La–InAs(110) interface; r2SCAN meta-GGA; interfacial energy σ -4.54 J/m²
Y–Si(001) interface; r2SCAN meta-GGA; interfacial energy σ -2.05 J/m²
MoSi2 on ZnSe(001); r2SCAN meta-GGA; interfacial energy σ 2.07 J/m²
Ag–Si(110) interface; r2SCAN meta-GGA; interfacial energy σ 0.919 J/m²
Lu–AlP(110) interface; r2SCAN meta-GGA; interfacial energy σ -1.59 J/m²
TiSi on AlP(001); r2SCAN meta-GGA; interfacial energy σ 0.811 J/m²
Ti–InAlP₂(001) interface; r2SCAN meta-GGA; interfacial energy σ -1.53 J/m²
Pd2Si on BP(110); r2SCAN meta-GGA; interfacial energy σ 1.99 J/m²
Y₃Si₅–Cd₂SeTe(110) interface; r2SCAN meta-GGA; interfacial energy σ -0.311 J/m²
Pd–AlP(001) interface; r2SCAN meta-GGA; interfacial energy σ -1.43 J/m²
Cr on InP(001); r2SCAN meta-GGA; interfacial energy σ 0.913 J/m²
ScSi on InAlAs2(001); r2SCAN meta-GGA; interfacial energy σ -0.709 J/m²